Compound & Space group & Theory & Result \\
\hline
Ag$_2$Hg$_7$P$_8$I$_6$ & C2/m & r2SCAN+rVV10 & distance to the convex hull 0.0 meV per atom; atomization energy per atom 2.33 eV atom⁻¹; theoretical density 7.31 g cm⁻³; ΔH$_f$ (incl. SOC) -0.220 eV atom⁻¹ \\
InCrSe$_3$ & Cmc2$_1$ & r2SCAN+rVV10 & CB effective mass m$_n$* within the layers 8.0 mₑ; electron effective mass for density of states calculations 9.2 mₑ; effective density of states at the conduction band edge at 300 K 7e+20 cm^-3; energy separation to the next conduction band of the same spin 0.19 eV; hole effective mass m$_h$* 0.57 mₑ; in-plane hole mass 1.1 mₑ \\
La3Pd2Sn7 & Cmmm & r2SCAN & lightness (L*) 79; a* 1; yellowness (b*) 0.00; chroma C* 1 \\
AsI$_3$ & P$\bar{3}$1m & r2SCAN+rVV10 & NN As–I separation 2.87 Å \\
NdCuIn & P-62m & r2SCAN & E$_{form}$ -0.47 eV atom⁻¹ \\
La$_5$AlS$_4$ & I4/m & r2SCAN+rVV10 & 11 component of the elastic stiffness tensor in Voigt notation 157 GPa; 12 component of the elastic stiffness tensor in Voigt notation 40.2 GPa; 13 component of the elastic stiffness tensor in Voigt notation 22.3 GPa; 33 component of the elastic stiffness tensor in Voigt notation 173 GPa; 44 component of the elastic stiffness tensor in Voigt notation 24.5 GPa; 66 component of the elastic stiffness tensor in Voigt notation 43.1 GPa \\
CsSrTiF$_6$ & Imma & r2SCAN+U & Cs 5p PDOS per atom integrated over occupied states 6.0; occupied Cs 5p band center relative to the valence band maximum -8.09 eV; Ti 3d PDOS per atom integrated over occupied states 2.0; occupied Ti 3d band center relative to the valence band maximum -3.54 eV; F 2p PDOS per atom integrated over occupied states 5.7; occupied F 2p band center relative to the valence band maximum -5.24 eV \\
Sc$_8$MgC$_4$ & C2/m & r2SCAN & Sc 3d PDOS per atom integrated over occupied states 1.8; centroid of the occupied Sc 3d PDOS (E$_F$ = 0) -1.90 eV; C 2p PDOS per atom integrated over occupied states 3.6; centroid of the occupied C 2p PDOS (E$_F$ = 0) -2.47 eV \\
Fr2AgAsS4 & P-1 & r2SCAN+rVV10 & Ag 4d PDOS per atom integrated over occupied states 9.8; occupied Ag 4d band center relative to the valence band maximum -2.77 eV; As 4s PDOS per atom integrated over occupied states 1.4; occupied As 4s band center relative to the valence band maximum -12.88 eV; As 4p PDOS per atom integrated over occupied states 2.7; S 3p PDOS per atom integrated over occupied states 4.8 \\
Tl$_2$Ca$_3$F$_8$ & C2/m & r2SCAN+rVV10 shifted to the HSE06 gap & 589 nm index of refraction with vibration direction approximately normal to (100) 1.58; RI at 589 nm (5° from the c axis) 1.59; n (E ∥ b, λ = 589 nm) 1.60 \\
In3Ga3Bi & R-3 & r2SCAN & interband contribution to ε$_2$ at 0.5 eV 235; interband contribution to ε$_2$ at 0.75 eV 122; interband contribution to ε$_2$ at 1 eV 70; interband contribution to ε$_2$ at 1.25 eV 52; interband contribution to ε$_2$ at 1.5 eV 41; interband contribution to ε$_2$ at 2 eV 26 \\
CsHIF$_7$ & P$\bar{1}$ & r2SCAN shifted to the HSE06 gap + SOC & refractive index in the long-wavelength limit 1.55; high-frequency dielectric constant ε$_∞$ 2.41; RI at 589 nm 1.57; long-wavelength birefringence 0.075; optical birefringence at 589 nm 0.079; Abbe no. 44 \\